Simulation summary

When an O atom (neighbours Zn at 1.87 Å (which has 3 O), In at 2.15 Å (5 O), In at 2.20 Å (6 O); 2.97 Å from the defect) at an O vacancy holding one H (charge 0; as H on metal; the missing O was bonded to 2 Ga and 1 Zn; nearest metals Zn at 2.1 Å, In at 2.1 Å, In at 2.5 Å, Ga at 3.2 Å and Ga at 3.6 Å) in a-In–Ga–Zn–O with cation ratio In:Ga:Zn = 2:3:1 is calculated with HSE06 on r2SCAN geometries (remark: not checked against measurements; a learned potential made the glass; this form is never the stable one in HSE06), the isotropic ¹⁷O hyperfine coupling is -87.0 MHz, the principal ¹⁷O hyperfine value (smallest in size) is -69.0 MHz, the principal ¹⁷O hyperfine value (middle in size) is -70.0 MHz and the principal ¹⁷O hyperfine value (largest in size) is -121 MHz.
When an O atom (neighbours Ga at 1.87 Å (which has 4 O), Ga at 1.89 Å (3 O), Zn at 2.01 Å (5 O); 3.03 Å from the defect) at an O vacancy holding one H (charge 0; as H on metal; the missing O was bonded to 1 Ga and 3 Zn; nearest metals Zn at 1.7 Å, Zn at 2.0 Å, Ga at 2.2 Å, Zn at 2.7 Å and Ga at 3.3 Å) in amorphous gallium-zinc oxide (1:1 Ga:Zn) is calculated with r2SCAN (remark: not checked against measurements; a learned potential made the glass; this form is never the stable one in HSE06), the isotropic ¹⁷O hyperfine coupling is -102 MHz, the principal ¹⁷O hyperfine value (smallest in size) is -79.0 MHz, the principal ¹⁷O hyperfine value (middle in size) is -79.0 MHz and the principal ¹⁷O hyperfine value (largest in size) is -148 MHz.
We ran LAK on r2SCAN geometries on an O atom (neighbours Ga at 1.88 Å (which has 4 O), In at 2.11 Å (5 O), In at 2.14 Å (5 O); 2.93 Å from the defect) at an O vacancy (charge +1; the missing O was bonded to 4 In; nearest metals In at 2.2 Å, In at 2.3 Å, In at 2.3 Å, Ga at 3.3 Å and Ga at 3.6 Å) in amorphous indium-gallium oxide (1:2 In:Ga) (remark: not checked against measurements; a learned potential made the glass; it may ionize in a larger cell; this form is never the stable one in HSE06) and found that its isotropic ¹⁷O hyperfine coupling is -96.0 MHz, its principal ¹⁷O hyperfine value (smallest in size) is -84.0 MHz, its principal ¹⁷O hyperfine value (middle in size) is -85.0 MHz and its principal ¹⁷O hyperfine value (largest in size) is -119 MHz.
When an O atom (neighbours Zn at 1.93 Å (which has 4 O), Zn at 1.96 Å (4 O), In at 2.05 Å (4 O); 3.01 Å from the defect) with the most spin in its sphere at an O vacancy (charge +1; the missing O was bonded to 1 In and 2 Zn; nearest metals Zn at 1.9 Å, Zn at 1.9 Å, In at 2.1 Å, Zn at 3.3 Å and Zn at 3.4 Å) in amorphous indium-zinc oxide (1:2 In:Zn) is calculated with r2SCAN (remark: not checked against measurements; a learned potential made the glass; this form is never the stable one in HSE06), the isotropic ¹⁷O hyperfine coupling is -52.4 MHz, the principal ¹⁷O hyperfine value (smallest in size) is -37.5 MHz, the principal ¹⁷O hyperfine value (middle in size) is -38.0 MHz and the principal ¹⁷O hyperfine value (largest in size) is -81.5 MHz.
When an O atom (neighbours Ga at 1.85 Å (which has 3 O), Ga at 1.89 Å (4 O), In at 2.13 Å (6 O); 3.24 Å from the defect) at an O vacancy (charge +1; the missing O was bonded to 2 Ga and 1 Zn; nearest metals Ga at 2.3 Å, Zn at 2.7 Å, Ga at 3.2 Å, Ga at 3.3 Å and Zn at 3.5 Å) in non-crystalline InGaZnO4 is calculated with HSE06 on r2SCAN geometries (remark: not checked against measurements; a learned potential made the glass; this form is never the stable one in HSE06), the isotropic ¹⁷O hyperfine coupling is -45.3 MHz, the principal ¹⁷O hyperfine value (smallest in size) is -34.6 MHz, the principal ¹⁷O hyperfine value (middle in size) is -35.2 MHz and the principal ¹⁷O hyperfine value (largest in size) is -66.0 MHz.
We ran HSE06 on r2SCAN geometries on an O atom (neighbours Ga at 1.82 Å (which has 3 O), Ga at 1.88 Å (4 O), Ga at 2.09 Å (6 O); 3.05 Å from the defect) at interstitial H (charge 0; as a hydroxyl; nearest metals Ga at 2.1 Å, Ga at 2.4 Å, Ga at 2.6 Å, Ga at 2.9 Å and Ga at 3.4 Å) in non-crystalline Ga2O3 (remark: not checked against measurements; a learned potential made the glass; this form is never the stable one in HSE06) and found that its isotropic ¹⁷O hyperfine coupling is -66.0 MHz, its principal ¹⁷O hyperfine value (smallest in size) is -50.0 MHz, its principal ¹⁷O hyperfine value (middle in size) is -51.0 MHz and its principal ¹⁷O hyperfine value (largest in size) is -97.0 MHz.
We ran r2SCAN on an O atom (neighbours Zn at 1.93 Å (which has 4 O), Zn at 1.96 Å (3 O), Zn at 1.98 Å (4 O), In at 2.18 Å (5 O); 2.78 Å from the defect) at interstitial H (charge 0; as H on metal; nearest metals Zn at 1.6 Å, Zn at 1.7 Å, Zn at 2.8 Å, In at 2.9 Å and Zn at 3.4 Å) in amorphous indium-zinc oxide (1:3 In:Zn) (remark: a learned potential made the glass; the structure isn't a minimum in HSE06; this form is never the stable one in HSE06) and found that its isotropic ¹⁷O hyperfine coupling is -19.0 MHz, its principal ¹⁷O hyperfine value (smallest in size) is -1.8 MHz, its principal ¹⁷O hyperfine value (middle in size) is -2.1 MHz and its principal ¹⁷O hyperfine value (largest in size) is -53.1 MHz.
When an O atom (neighbours Ga at 1.80 Å (which has 4 O), Ga at 1.83 Å (4 O), In at 2.32 Å (4 O); 2.3 Å from the defect) at an O vacancy (charge +1; the missing O was bonded to 1 In and 2 Ga; nearest metals In at 1.2 Å, Ga at 2.6 Å, Ga at 3.1 Å, Ga at 3.3 Å and Zn at 3.4 Å) in amorphous In-Ga-Zn oxide (In:Ga:Zn = 1:4:1) is calculated with HSE06 on r2SCAN geometries (remark: not checked against measurements; a learned potential made the glass; this form is never the stable one in HSE06), the isotropic ¹⁷O hyperfine coupling is -70.1 MHz, the principal ¹⁷O hyperfine value (smallest in size) is -60.1 MHz, the principal ¹⁷O hyperfine value (middle in size) is -60.3 MHz and the principal ¹⁷O hyperfine value (largest in size) is -90.0 MHz.
We ran LAK on r2SCAN geometries on an O atom (neighbours Ga at 1.95 Å (which has 4 O), Ga at 1.96 Å (3 O), Zn at 1.97 Å (4 O), Zn at 2.15 Å (4 O); 1.69 Å from the defect) at an O vacancy holding one H (charge 0; as H on metal; the missing O was bonded to 3 Ga; nearest metals Ga at 1.7 Å, Ga at 1.9 Å, Ga at 2.1 Å, Zn at 2.6 Å and Zn at 3.4 Å) in amorphous gallium-zinc oxide (1:2 Ga:Zn) (remark: not checked against measurements; a learned potential made the glass; it may ionize in a larger cell; this form is never the stable one in HSE06) and found that its isotropic ¹⁷O hyperfine coupling is -74.0 MHz, its principal ¹⁷O hyperfine value (smallest in size) is -63.9 MHz, its principal ¹⁷O hyperfine value (middle in size) is -63.9 MHz and its principal ¹⁷O hyperfine value (largest in size) is -94.2 MHz.
When an O atom (neighbours Ga at 1.85 Å (which has 4 O), Ga at 1.85 Å (3 O), In at 2.19 Å (4 O); 2.29 Å from the defect) at an O vacancy holding one H (charge 0; as H on metal; the missing O was bonded to 2 In, 1 Ga and 1 Zn; nearest metals In at 1.9 Å, Zn at 2.0 Å, Ga at 2.6 Å, In at 2.6 Å and Zn at 3.0 Å) in a-In–Ga–Zn–O with cation ratio In:Ga:Zn = 1:3:6 is calculated with r2SCAN (remark: not checked against measurements; a learned potential made the glass; this form is never the stable one in HSE06), the isotropic ¹⁷O hyperfine coupling is -42.0 MHz, the principal ¹⁷O hyperfine value (smallest in size) is -32.8 MHz, the principal ¹⁷O hyperfine value (middle in size) is -33.1 MHz and the principal ¹⁷O hyperfine value (largest in size) is -60.1 MHz.
We ran LAK on r2SCAN geometries on an O atom (neighbours Ga at 1.85 Å (which has 4 O), Zn at 1.91 Å (4 O), Ga at 1.92 Å (5 O); 2.63 Å from the defect) at an O vacancy (charge +1; the missing O was bonded to 3 Ga; nearest metals Ga at 1.9 Å, Ga at 2.1 Å, Ga at 2.4 Å, Ga at 2.8 Å and Zn at 3.1 Å) in amorphous gallium-zinc oxide (2:1 Ga:Zn) (remark: not checked against measurements; a learned potential made the glass; this form is never the stable one in HSE06) and found that its isotropic ¹⁷O hyperfine coupling is -44.5 MHz, its principal ¹⁷O hyperfine value (smallest in size) is -31.7 MHz, its principal ¹⁷O hyperfine value (middle in size) is -32.4 MHz and its principal ¹⁷O hyperfine value (largest in size) is -69.5 MHz.
We ran HSE06 on r2SCAN geometries on an O atom (neighbours Ga at 1.83 Å (which has 3 O), Zn at 1.91 Å (4 O), Zn at 1.95 Å (4 O); 2.39 Å from the defect) at an O vacancy (charge +1; the missing O was bonded to 1 Ga and 3 Zn; nearest metals Ga at 1.7 Å, Zn at 1.8 Å, Zn at 2.8 Å, Zn at 2.8 Å and Zn at 3.1 Å) in amorphous Ga-Zn oxide (Ga:Zn = 1:5) (remark: not checked against measurements; a learned potential made the glass; this form is never the stable one in HSE06) and found that its isotropic ¹⁷O hyperfine coupling is -54.9 MHz, its principal ¹⁷O hyperfine value (smallest in size) is -44.4 MHz, its principal ¹⁷O hyperfine value (middle in size) is -44.7 MHz and its principal ¹⁷O hyperfine value (largest in size) is -75.6 MHz.
When an O atom (neighbours Zn at 1.90 Å (which has 4 O), In at 2.12 Å (5 O), In at 2.15 Å (5 O); 2.33 Å from the defect) at interstitial H (charge 0; as H on metal; nearest metals Zn at 1.7 Å, In at 2.4 Å, Zn at 3.0 Å, In at 3.2 Å and Zn at 3.2 Å) in a-In–Ga–Zn–O with cation ratio In:Ga:Zn = 4:2:3 is calculated with LAK on r2SCAN geometries (remark: a learned potential made the glass; the structure isn't a minimum in HSE06; this form is never the stable one in HSE06), the isotropic ¹⁷O hyperfine coupling is -58.0 MHz, the principal ¹⁷O hyperfine value (smallest in size) is -32.0 MHz, the principal ¹⁷O hyperfine value (middle in size) is -32.0 MHz and the principal ¹⁷O hyperfine value (largest in size) is -109 MHz.
We ran LAK on r2SCAN geometries on an O atom (neighbours Ga at 1.88 Å (which has 3 O), Ga at 1.88 Å (4 O), Zn at 1.96 Å (4 O); 2.75 Å from the defect) at an O vacancy (charge +1; the missing O was bonded to 3 In and 1 Ga; nearest metals Ga at 1.8 Å, In at 2.4 Å, In at 2.5 Å, In at 2.6 Å and Zn at 3.0 Å) in amorphous In-Ga-Zn oxide (In:Ga:Zn = 1:3:2) (remark: not checked against measurements; a learned potential made the glass; this form is never the stable one in HSE06) and found that its isotropic ¹⁷O hyperfine coupling is -72.4 MHz, its principal ¹⁷O hyperfine value (smallest in size) is -63.0 MHz, its principal ¹⁷O hyperfine value (middle in size) is -63.2 MHz and its principal ¹⁷O hyperfine value (largest in size) is -91.2 MHz.
When an O atom (neighbours Ga at 1.97 Å (which has 5 O), Ga at 1.97 Å (5 O), Ga at 2.03 Å (4 O), Zn at 2.14 Å (5 O); 2.9 Å from the defect) at an O vacancy (charge +1; the missing O was bonded to 2 Ga and 2 Zn; nearest metals Ga at 2.0 Å, Ga at 2.1 Å, Zn at 2.5 Å, Zn at 2.7 Å and Ga at 3.1 Å) in amorphous gallium-zinc oxide (5:1 Ga:Zn) is calculated with LAK on r2SCAN geometries (remark: not checked against measurements; a learned potential made the glass; this form is never the stable one in HSE06), the isotropic ¹⁷O hyperfine coupling is -111 MHz, the principal ¹⁷O hyperfine value (smallest in size) is -100 MHz, the principal ¹⁷O hyperfine value (middle in size) is -100 MHz and the principal ¹⁷O hyperfine value (largest in size) is -133 MHz.
We ran LAK on r2SCAN geometries on an O atom (neighbours Ga at 1.90 Å (which has 3 O), In at 2.19 Å (6 O), In at 2.20 Å (6 O), Zn at 2.42 Å (6 O); 3.03 Å from the defect) at an O vacancy (charge +1; the missing O was bonded to 3 In and 1 Ga; nearest metals Ga at 1.8 Å, In at 2.4 Å, In at 2.4 Å, In at 2.5 Å and Ga at 3.6 Å) in a-In–Ga–Zn–O with cation ratio In:Ga:Zn = 2:1:2 (remark: not checked against measurements; a learned potential made the glass; this form is never the stable one in HSE06) and found that its isotropic ¹⁷O hyperfine coupling is -37.1 MHz, its principal ¹⁷O hyperfine value (smallest in size) is -27.0 MHz, its principal ¹⁷O hyperfine value (middle in size) is -27.3 MHz and its principal ¹⁷O hyperfine value (largest in size) is -57.1 MHz.
We ran LAK on r2SCAN geometries on an O atom (neighbours Zn at 1.93 Å (which has 5 O), Zn at 1.94 Å (4 O), In at 2.17 Å (5 O), In at 2.30 Å (4 O); 3.43 Å from the defect) at an O vacancy (charge +1; the missing O was bonded to 2 In and 1 Zn; nearest metals In at 2.0 Å, Zn at 2.1 Å, In at 2.3 Å, In at 3.1 Å and Zn at 3.8 Å) in amorphous indium-zinc oxide (1:1 In:Zn) (remark: not checked against measurements; a learned potential made the glass; it may ionize in a larger cell; this form is never the stable one in HSE06) and found that its isotropic ¹⁷O hyperfine coupling is -53.5 MHz, its principal ¹⁷O hyperfine value (smallest in size) is -44.9 MHz, its principal ¹⁷O hyperfine value (middle in size) is -45.1 MHz and its principal ¹⁷O hyperfine value (largest in size) is -70.4 MHz.
We ran r2SCAN on an O atom (neighbours Zn at 1.95 Å (which has 4 O), Zn at 2.07 Å (3 O), In at 2.24 Å (5 O), In at 2.30 Å (6 O); 2.66 Å from the defect) at an O vacancy holding one H (charge 0; as H on metal; the missing O was bonded to 1 In and 3 Zn; nearest metals Zn at 1.9 Å, Zn at 2.0 Å, In at 2.2 Å, Zn at 2.2 Å and Zn at 3.1 Å) in amorphous In-Ga-Zn oxide (In:Ga:Zn = 5:1:6) (remark: not checked against measurements; a learned potential made the glass; it may ionize in a larger cell; this form is never the stable one in HSE06) and found that its isotropic ¹⁷O hyperfine coupling is -39.8 MHz, its principal ¹⁷O hyperfine value (smallest in size) is -34.5 MHz, its principal ¹⁷O hyperfine value (middle in size) is -35.4 MHz and its principal ¹⁷O hyperfine value (largest in size) is -49.6 MHz.
When an O atom (neighbours Zn at 1.91 Å (which has 5 O), Zn at 2.01 Å (4 O), Zn at 2.04 Å (5 O), Zn at 2.09 Å (4 O); 2.38 Å from the defect) at interstitial H (charge 0; as H on metal; nearest metals Zn at 1.8 Å, Zn at 1.9 Å, Zn at 2.6 Å, Ga at 2.6 Å and Zn at 3.0 Å) in amorphous In-Ga-Zn oxide (In:Ga:Zn = 2:1:3) is calculated with LAK on r2SCAN geometries (remark: a learned potential made the glass; the structure isn't a minimum in HSE06; this form is never the stable one in HSE06), the isotropic ¹⁷O hyperfine coupling is -59.7 MHz, the principal ¹⁷O hyperfine value (smallest in size) is -42.6 MHz, the principal ¹⁷O hyperfine value (middle in size) is -42.7 MHz and the principal ¹⁷O hyperfine value (largest in size) is -94.0 MHz.
We ran HSE06 on r2SCAN geometries on an O atom (neighbours Ga at 1.85 Å (which has 4 O), Zn at 2.00 Å (5 O), In at 2.24 Å (5 O); 2.35 Å from the defect) at an O vacancy holding one H (charge 0; as H on metal; the missing O was bonded to 3 In and 1 Ga; nearest metals In at 1.8 Å, In at 1.9 Å, In at 2.5 Å, In at 3.3 Å and In at 3.4 Å) in a-In–Ga–Zn–O with cation ratio In:Ga:Zn = 4:1:1 (remark: not checked against measurements; a learned potential made the glass; it may ionize in a larger cell; this form is never the stable one in HSE06) and found that its isotropic ¹⁷O hyperfine coupling is -62.1 MHz, its principal ¹⁷O hyperfine value (smallest in size) is -49.9 MHz, its principal ¹⁷O hyperfine value (middle in size) is -50.3 MHz and its principal ¹⁷O hyperfine value (largest in size) is -86.2 MHz.
We ran LAK on r2SCAN geometries on an O atom (neighbours In at 2.09 Å (which has 6 O), In at 2.12 Å (4 O), In at 2.16 Å (5 O); 3.0 Å from the defect) at an O vacancy (charge +1; the missing O was bonded to 2 In and 1 Ga; nearest metals Ga at 1.8 Å, In at 2.1 Å, In at 2.4 Å, In at 2.8 Å and Ga at 3.4 Å) in a-In–Ga–Zn–O with cation ratio In:Ga:Zn = 2:1:1 (remark: not checked against measurements; a learned potential made the glass; this form is never the stable one in HSE06) and found that its isotropic ¹⁷O hyperfine coupling is -47.2 MHz, its principal ¹⁷O hyperfine value (smallest in size) is -36.2 MHz, its principal ¹⁷O hyperfine value (middle in size) is -36.3 MHz and its principal ¹⁷O hyperfine value (largest in size) is -69.2 MHz.
We ran LAK on r2SCAN geometries on an O atom (neighbours Ga at 1.88 Å (which has 4 O), Ga at 1.90 Å (5 O), Zn at 2.03 Å (5 O); H at 2.10 Å; 2.1 Å from the defect) at interstitial H (charge 0; as H on metal; nearest metals Zn at 1.7 Å, Ga at 1.9 Å, In at 2.9 Å, Ga at 3.1 Å and In at 3.1 Å) in a-In–Ga–Zn–O with cation ratio In:Ga:Zn = 2:2:1 (remark: a learned potential made the glass; the structure isn't a minimum in HSE06; this form is never the stable one in HSE06) and found that its isotropic ¹⁷O hyperfine coupling is -58.0 MHz, its principal ¹⁷O hyperfine value (smallest in size) is -30.0 MHz, its principal ¹⁷O hyperfine value (middle in size) is -31.0 MHz and its principal ¹⁷O hyperfine value (largest in size) is -112 MHz.
We ran r2SCAN on an O atom (neighbours In at 2.06 Å (which has 5 O), In at 2.07 Å (4 O), In at 2.19 Å (6 O); 2.23 Å from the defect) at an O vacancy (charge +1; the missing O was bonded to 2 In and 1 Ga; nearest metals Ga at 1.7 Å, In at 2.1 Å, In at 2.4 Å, Ga at 3.4 Å and Zn at 3.5 Å) in a-In–Ga–Zn–O with cation ratio In:Ga:Zn = 3:1:2 (remark: not checked against measurements; a learned potential made the glass; this form is never the stable one in HSE06) and found that its isotropic ¹⁷O hyperfine coupling is -43.7 MHz, its principal ¹⁷O hyperfine value (smallest in size) is -33.1 MHz, its principal ¹⁷O hyperfine value (middle in size) is -33.3 MHz and its principal ¹⁷O hyperfine value (largest in size) is -64.7 MHz.
We ran LAK on r2SCAN geometries on an O atom (neighbours In at 2.19 Å (which has 6 O), Zn at 2.21 Å (4 O), In at 2.24 Å (5 O), In at 2.27 Å (6 O), In at 2.41 Å (4 O); 2.98 Å from the defect) at an O vacancy (charge +1; the missing O was bonded to 3 In and 1 Zn; nearest metals In at 1.8 Å, In at 2.2 Å, Zn at 2.2 Å, In at 2.8 Å and In at 3.6 Å) in amorphous indium-zinc oxide (2:1 In:Zn) (remark: not checked against measurements; a learned potential made the glass; it may ionize in a larger cell; this form is never the stable one in HSE06) and found that its isotropic ¹⁷O hyperfine coupling is -73.0 MHz, its principal ¹⁷O hyperfine value (smallest in size) is -62.0 MHz, its principal ¹⁷O hyperfine value (middle in size) is -62.0 MHz and its principal ¹⁷O hyperfine value (largest in size) is -94.0 MHz.
When an O atom (neighbours Ga at 1.92 Å (which has 5 O), Zn at 1.94 Å (5 O), In at 2.28 Å (5 O), In at 2.29 Å (5 O); 2.97 Å from the defect) at an O vacancy (charge +1; the missing O was bonded to 3 In; nearest metals In at 2.0 Å, In at 2.2 Å, In at 2.8 Å, Ga at 3.3 Å and Ga at 3.9 Å) in a-In–Ga–Zn–O with cation ratio In:Ga:Zn = 1:2:1 is calculated with r2SCAN (remark: not checked against measurements; a learned potential made the glass; this form is never the stable one in HSE06), the isotropic ¹⁷O hyperfine coupling is -87.0 MHz, the principal ¹⁷O hyperfine value (smallest in size) is -72.0 MHz, the principal ¹⁷O hyperfine value (middle in size) is -72.0 MHz and the principal ¹⁷O hyperfine value (largest in size) is -116 MHz.
We ran LAK on r2SCAN geometries on an O atom (neighbours Zn at 1.86 Å (which has 3 O), Ga at 1.87 Å (4 O), In at 2.27 Å (6 O); 3.2 Å from the defect) at an O vacancy (charge +1; the missing O was bonded to 1 In, 1 Ga and 2 Zn; nearest metals In at 1.8 Å, Zn at 2.4 Å, Zn at 2.4 Å, Ga at 2.7 Å and Zn at 3.4 Å) in amorphous In-Ga-Zn oxide (In:Ga:Zn = 1:1:2) (remark: not checked against measurements; a learned potential made the glass; this form is never the stable one in HSE06) and found that its isotropic ¹⁷O hyperfine coupling is -18.5 MHz, its principal ¹⁷O hyperfine value (smallest in size) is -7.6 MHz, its principal ¹⁷O hyperfine value (middle in size) is -8.0 MHz and its principal ¹⁷O hyperfine value (largest in size) is -39.7 MHz.
When an O atom (neighbours Ga at 1.82 Å (which has 3 O), Ga at 1.89 Å (4 O), Zn at 2.03 Å (5 O); 2.74 Å from the defect) at an O vacancy (charge +1; the missing O was bonded to 1 In, 1 Ga and 1 Zn; nearest metals Ga at 1.7 Å, In at 2.1 Å, Zn at 2.4 Å, In at 3.5 Å and In at 3.5 Å) in a-In–Ga–Zn–O with cation ratio In:Ga:Zn = 1:1:4 is calculated with LAK on r2SCAN geometries (remark: not checked against measurements; a learned potential made the glass; it may ionize in a larger cell; this form is never the stable one in HSE06), the isotropic ¹⁷O hyperfine coupling is -97.0 MHz, the principal ¹⁷O hyperfine value (smallest in size) is -86.0 MHz, the principal ¹⁷O hyperfine value (middle in size) is -86.0 MHz and the principal ¹⁷O hyperfine value (largest in size) is -118 MHz.
We ran HSE06 on r2SCAN geometries on an O atom (neighbours Ga at 1.86 Å (which has 3 O), In at 2.05 Å (6 O), In at 2.26 Å (6 O); 3.06 Å from the defect) at an O vacancy holding two H (charge +1; as H2; the missing O was bonded to 2 In, 1 Ga and 1 Zn; nearest metals Ga at 2.0 Å, Zn at 2.6 Å, In at 2.8 Å, In at 3.1 Å and In at 3.6 Å) in a-In–Ga–Zn–O with cation ratio In:Ga:Zn = 3:2:1 (remark: not checked against measurements; a learned potential made the glass; it may ionize in a larger cell; this form is never the stable one in HSE06) and found that its isotropic ¹⁷O hyperfine coupling is -74.7 MHz, its principal ¹⁷O hyperfine value (smallest in size) is -65.1 MHz, its principal ¹⁷O hyperfine value (middle in size) is -65.6 MHz and its principal ¹⁷O hyperfine value (largest in size) is -93.5 MHz.
When an O atom (neighbours In at 2.11 Å (which has 6 O), In at 2.13 Å (4 O), In at 2.26 Å (5 O); 2.68 Å from the defect) at an O vacancy (charge +1; the missing O was bonded to 3 In; nearest metals In at 2.1 Å, In at 2.1 Å, In at 2.1 Å, Ga at 3.5 Å and In at 3.8 Å) in amorphous In-Ga-Zn oxide (In:Ga:Zn = 3:1:1) is calculated with r2SCAN (remark: not checked against measurements; a learned potential made the glass; this form is never the stable one in HSE06), the isotropic ¹⁷O hyperfine coupling is -72.0 MHz, the principal ¹⁷O hyperfine value (smallest in size) is -58.0 MHz, the principal ¹⁷O hyperfine value (middle in size) is -59.0 MHz and the principal ¹⁷O hyperfine value (largest in size) is -100 MHz.